DFT results

Compound & Case & Functional & Remark & s-orbital spin population in the atom's PAW sphere [electrons] & p-orbital spin population in the atom's PAW sphere [electrons] & Atomic d spin population ρd within the PAW radius [electrons] \\
\hline
amorphous InGaZnO4 & Zn atom (neighbours O at 1.91, 1.97, 1.98 and 2.02 Å; nearest metal Zn at 2.98 Å; 3.57 Å from the defect) at an O vacancy holding one H (charge 0; as H on metal; the missing O was bonded to 2 Ga and 2 Zn; nearest metals Zn at 1.7 Å, Zn at 2.0 Å, Ga at 2.2 Å, Ga at 2.4 Å and Zn at 3.4 Å) & DFT-r2SCAN & a learned potential made the glass; this form is never the stable one in HSE06 & 0.003 & 0.004 & 0.003 \\